formula	system	method	remark	result
methylated amorphous SiO2 (a model of SiOCH), with 2.8 Si-CH3 and 1.4 OH per nm², carrying the product of O-H* + Ru(PhEt)(Et-chd) → O-Ru(PhEt)(Et-chd·H)*	H2 adsorbed, 1.45 nm² surface unit cell	transition-state theory on HSE06-D3(BJ)//r2SCAN+rVV10	not checked against measurements; one patch of a glass that a learned potential made; the slab may have a lower form	log10 of the rate constant of molecular desorption in s⁻¹ (150 °C) 11.9; log10 of the rate constant of molecular desorption in s⁻¹ (250 °C) 11.9; log10 of the rate constant of molecular desorption in s⁻¹ (350 °C) 11.8; log10 of the rate constant of molecular desorption in s⁻¹ (450 °C) 11.8
amorphous HfO2 with 6.7 OH/nm²	tetrakis(ethylmethylamido)hafnium adsorbed on a full inhibitor layer of trimethoxy(propyl)silane (bound by Si(nPr)(OMe)3 + H* → SiC5H13O2* + CH4O; 2.5 per nm²), 1.19 nm² surface unit cell	transition-state theory on optB88-vdW//r2SCAN+rVV10	not checked against measurements; one patch of a glass that a learned potential made; with estimated vibrations	log10 of the rate constant of molecular desorption in s⁻¹ (150 °C) 9.2; log10 of the rate constant of molecular desorption in s⁻¹ (250 °C) 11.3; log10 of the rate constant of molecular desorption in s⁻¹ (350 °C) 12.8
amorphous Al2O3 with 7.2 OH/nm²	MoCl5 adsorbed on a full inhibitor layer of butylphosphonic acid (bound by BuPO3H2 + OH* → PC4H10O3* + H2O; 5.4 per nm²), 1.11 nm² surface unit cell	transition-state theory on optB88-vdW//r2SCAN+rVV10	not checked against measurements; one patch of a glass that a learned potential made; the reference layer relaxed to a lower form; the slab has a lower form; with estimated vibrations	log10 of the rate constant of molecular desorption in s⁻¹ (250 °C) 11.2; log10 of the rate constant of molecular desorption in s⁻¹ (400 °C) 12.5; log10 of the rate constant of molecular desorption in s⁻¹ (550 °C) 13.2
clean Cu(111)	tetrakis(dimethylamido)hafnium adsorbed on a full inhibitor layer of methanesulfonic acid (bound by MeSO3H → CH3SO3* + ½ H2; 5.4 per nm²), 1.48 nm² surface unit cell	transition-state theory on r2SCAN+rVV10	not checked against measurements; the reference layer relaxed to a lower form; with estimated vibrations	log10 of the rate constant of molecular desorption in s⁻¹ (150 °C) 12.8
β-Si3N4(0001) terminated with 6.0 Cl/nm² and 6.0 NH/nm²	(dimethylamino)trimethylsilane adsorbed, 1.50 nm² surface unit cell	transition-state theory on HSE06-D3(BJ)//r2SCAN+rVV10	not checked against measurements	log10 of the rate constant of molecular desorption in s⁻¹ (150 °C) 11.8; log10 of the rate constant of molecular desorption in s⁻¹ (250 °C) 12.7
clean Mo(110)	tricarbonyl(cycloheptatriene)molybdenum adsorbed on a full inhibitor layer of (dimethylamino)trimethylsilane (bound by SiMe3(NMe2) → SiC5H14N* + ½ H2; 2.0 per nm²), 1.54 nm² surface unit cell	transition-state theory on optB88-vdW//r2SCAN+rVV10	not checked against measurements; it binds more strongly between the inhibitors; with estimated vibrations	log10 of the rate constant of molecular desorption in s⁻¹ (150 °C) 10.5; log10 of the rate constant of molecular desorption in s⁻¹ (250 °C) 11.9; log10 of the rate constant of molecular desorption in s⁻¹ (350 °C) 12.9
clean Ru(0001)	bis(cyclopentadienyl)ruthenium adsorbed on a full inhibitor layer of acetic acid (bound by AcOH → C2H3O2* + ½ H2; 7.6 per nm²), 1.57 nm² surface unit cell	transition-state theory on optB88-vdW//r2SCAN+rVV10	not checked against measurements; with estimated vibrations	log10 of the rate constant of molecular desorption in s⁻¹ (150 °C) 12.1; log10 of the rate constant of molecular desorption in s⁻¹ (250 °C) 12.9
clean TiN (100) facet	bis(ethylbenzene)molybdenum adsorbed on a full inhibitor layer of butylphosphonic acid (bound by BuPO3H2 → PC4H10O3* + ½ H2; 5.6 per nm²), less one molecule per cell,, 1.78 nm² surface unit cell	transition-state theory on r2SCAN+rVV10	not checked against measurements; its electronic state is in doubt; with estimated vibrations	log10 of the rate constant of molecular desorption in s⁻¹ (150 °C) 12.9